Calculated properties

According to r2SCAN+rVV10, a free-standing (011) film of 8 cation layers cut from polar orthorhombic (Pca21) Hf0.5Zr0.5O2 (polar axis c, Hf and Zr in alternate planes, at -3% biaxial strain, with 1 × (OH⁻ added on the positive face and H⁺ added on the negative face) per 35 Å² cell) (remark: not checked against measurements) has an interlayer spacing between cation layers 1 and 2 (numbered from the positively polarized surface) of 1.447 angstrom, an interlayer spacing between cation layers 2 and 3 (numbered from the positively polarized surface) of 2.018 angstrom, an interlayer spacing between cation layers 3 and 4 (numbered from the positively polarized surface) of 1.794 angstrom, an interlayer spacing between cation layers 4 and 5 (numbered from the positively polarized surface) of 1.872 angstrom, an interlayer spacing between cation layers 5 and 6 (numbered from the positively polarized surface) of 1.811 angstrom and an interlayer spacing between cation layers 6 and 7 (numbered from the positively polarized surface) of 1.965 angstrom.
At the r2SCAN+rVV10 level, a free-standing (100) film of 6 cation layers cut from antipolar orthorhombic (Pbca) ZrO2 (indexed on a 10.1 × 5.3 × 5.1 Å cell, with 1 × (3 O replaced by 2 N) on each face per 27 Å² cell) (remark: not checked against measurements) shows a cation layer 1–2 spacing (surface layer = 1, avg. of both sides) of 2.122 angstrom, a cation layer 2–3 spacing (surface layer = 1, avg. of both sides) of 2.700 angstrom and a cation layer 3–4 spacing (surface layer = 1, avg. of both sides) of 2.319 angstrom.
At the r2SCAN+rVV10 level, a substrate-free HfO$_{2}$ film 6 cation layers thick, cut parallel to the (001) plane of the monoclinic P21/c crystal (adsorbate density 2 NH$_{3}$/26 Å² on each face) (remark: not checked against measurements) shows a cation layer 1–2 spacing (surface layer = 1, avg. of both sides) of 2.604 angstrom, a cation layer 2–3 spacing (surface layer = 1, avg. of both sides) of 2.588 angstrom and a cation layer 3–4 spacing (surface layer = 1, avg. of both sides) of 2.592 angstrom.